Co0.25Al3.75C3 (R-3m, no. 166), random alloy by r2SCAN -> mean sizes of spin moments in atomic spheres (Co) 1.50 μB
In0.75Fe1.25O3 (R-3c, no. 167), random alloy by r²SCAN+U -> mean sizes of spin moments in atomic spheres (Fe) 3.92 μB, mean sizes of spin moments in atomic spheres (O) 0.08 μB
Mo0.048Hf0.952S2 (P-3m1, no. 164), random alloy by r²SCAN+rVV10 -> mean sizes of spin moments in atomic spheres (Mo) 1.28 μB
SrGe0.25Nb0.75O3 (Pm-3m, no. 221), random alloy by r2SCAN -> mean sizes of spin moments in atomic spheres (Nb) 0.17 μB
Y0.75Gd1.25O3 (Ia-3), random alloy by r2SCAN -> mean sizes of spin moments in atomic spheres (Gd) 6.85 μB
Mn0.25Fe0.75B4 (Pnnm, no. 58), random alloy by r2SCAN -> mean sizes of spin moments in atomic spheres (Fe) 0.20 μB, mean sizes of spin moments in atomic spheres (Mn) 0.68 μB
LaSc0.125Ti0.875O3 (Pnma, no. 62), random alloy by r²SCAN+U -> mean sizes of spin moments in atomic spheres (Ti) 0.65 μB
Ca0.375Y0.625TiO3 (Pnma, no. 62), random alloy by r²SCAN+U -> mean sizes of spin moments in atomic spheres (Ti) 0.43 μB